Computed values

compound; symmetry; case; method; remark; ω_max(Γ) [cm^-1]
SnI2; R-3m; -; rVV10; without LO-TO splitting; 144
HgZnTe2; R3m; (11-20) biaxial strain, ε∥ = +3.6%, ε⊥ = 0; PBE; without LO-TO splitting; 143
SnGeO4; Cmmm; -; PBEsol; without LO-TO splitting; 736
GaAl3As4; Amm2; -; r2SCAN+D3(BJ)-ATM; without LO-TO splitting; 391
AlTaO4; I-4m2; -; PBEsol; without LO-TO splitting; 732
nickeline (NiAs); -; (0001) plane strained biaxially by -1.6%; PBE; without LO-TO splitting; 258
BiLiOS; P4/nmm; -; LDA; without LO-TO splitting; 504
Sc2InAl2N5; Immm; -; PET-OMat-S (machine-learned potential); without LO-TO splitting; 703
Cd2SSe; P4/mmm; -; PBEsol+SOC; without LO-TO splitting; 201
L10 AuCu; P4/mmm; (001) biaxial strain, ε∥ = +2%, ε⊥ = 0; PBE; without LO-TO splitting; 165
ZrTi2VSi4; Pmm2; -; PET-MAD-S 1.6 (machine-learned potential); without LO-TO splitting; 413
Sc3InN4; Pm-3m; (001) plane strained biaxially by -1.6%; PBE; without LO-TO splitting; 551